HfVO4 [P21], (001) surface, 9.9 Å film by DFT-r2SCAN -> net magnetization 0.17 Bohr magnetons per atom
tetragonal CoNiIn₂ [P4/mmm, #123], (110) surface, 4.3 Å thick by DFT (LDA) -> net magnetization 0.20 Bohr magnetons per atom
fcc nickel, (111) surface, 6.1 Å thick by DFT (LDA) -> net magnetization 0.66 Bohr magnetons per atom
tetragonal FePdSn₄ [I422, #97] by DFT-PBE -> net magnetization 0.19 Bohr magnetons per atom
orthorhombic NbVSn₂O₈ [Immm, #71] by DFT-PBEsol -> net magnetization 0.16 Bohr magnetons per atom
monoclinic Fe₂Pt₃Ni [P2/m, #10], (001) surface, 6.6 Å thick by RPBE -> net magnetization 1.37 Bohr magnetons per atom
CrI₂Cl, isolated sheet by DFT-PBE -> net magnetization 0.75 Bohr magnetons per atom
trigonal PdNi₂ [P3̄m1, #164], (101̄0) surface, 11.4 Å thick by DFT-r2SCAN -> net magnetization 0.62 Bohr magnetons per atom
FeTe₂ (iron ditelluride), film, in (010) orientation,, roughly 9 Å in thickness, outermost Te sites occupied by Se by DFT (LDA) -> net magnetization 0.29 Bohr magnetons per atom
triclinic FePtNi [P1, #1] by DFT-PBEsol -> net magnetization 1.28 Bohr magnetons per atom
hexagonal Mn₃Sn [P6₃/mmc, #194] by DFT (LDA) -> net magnetization 1.31 Bohr magnetons per atom
L11 NiCu, (112̄0) surface, 7.5 Å thick by DFT-PBEsol -> net magnetization 0.19 Bohr magnetons per atom